At the HSE level, Mo$_4$Ta$_5$Hf (P4/mmm, tetragonal) shows a computed band gap of 0.00 eV.